Calculated properties

formula, symmetry, system, theory, remark, result
ZrCo5, "P6/mmm, #191", -, r2SCAN meta-GGA, -, V/N 12.9 Å³/atom
betaII-Li2ZnSiO4, -, start: r²SCAN, GW (G₀W₀@r²SCAN), -, calculated energy band gap 7.16 eV
CsCoF3, "P63/mmc, #194", -, r²SCAN+U, the magnetic order is undecided, largest local moment 2.63 Bohr magnetons; saturation magnetization 0.39 T; energy change from FM to the most stable non-FM ordering 0.0 meV per magnetic atom
VCr2GeB4, "Pmmm, #47", -, r2SCAN meta-GGA, -, formation energy -0.34 eV atom⁻¹